Calculated properties

Task: estimate the vdW-DF-cx result for trigonal Cd2S2SnTe (P3m1, No. 156).
Answer: formation energy -0.4 eV/atom

Q: What does rigid-ion Morse (force field) give for tetragonal O8SiZr3 (I-42m, No. 121)?
A: The V/N is 11 Å3/atom.

Q: What does sX-LDA give for cubic AgBa2Sb (Fm-3m, No. 225) (cell parameters taken from Ca2AgSb) (remark: doubtful: the gap is so narrow that the bands may be crossed or inverted)?
A: The computed minimum direct band gap is 0.370 eV.

Task: estimate the PET-OMAD-S (machine-learned potential) result for tetragonal CdKNaSe2 (I-4m2, No. 119).
Answer: bulk modulus 21 GPa

Task: estimate the r²SCAN+D3(BJ) result for trigonal HfSeTe (P3m1, No. 156) (6 GPa).
Answer: lowest ω_opt(Γ) (< 0 if imaginary) 29.35 cm⁻¹

Q: What does HSE give for BaCuGaGe2 (I-4m2)?
A: The DOS near EF (about ±0.2 eV) is 0.201 states/eV per atom.

Task: estimate the SOGGA11 result for orthorhombic GeRu2Sb (Pmc2_1, No. 26).
Answer: DOS near EF (about ±0.2 eV) 0.377 states/eV per atom

Task: estimate the r²SCAN result for tetragonal Ag2I4Zn (I-4, No. 82).
Answer: εs 7

Task: estimate the GFN1-xTB (tight binding) result for rhombohedral Bi2GeSeTe3 (R3m, No. 160) (under biaxial strain of +1.2% in the (11-20) plane) (remark: without LO-TO splitting).
Answer: maximum zone-center phonon frequency (no LO-TO splitting) 230 cm⁻¹

Q: What does r²SCAN give for triclinic HgPb2SeTe2 (P1, No. 1)?
A: The conduction-band effective mass is 0.25 m0.

Q: What does HSE give for tetragonal BaFSbSr (P4/nmm, No. 129)?
A: The computed electronic band gap is 1.5 eV.

Task: estimate the rigid-ion Morse (force field) result for high-pressure clinoenstatite (MgO3Si) (C2/c, No. 15).
Answer: lowest ω_opt(Γ) (< 0 if imaginary) 102.7 cm⁻¹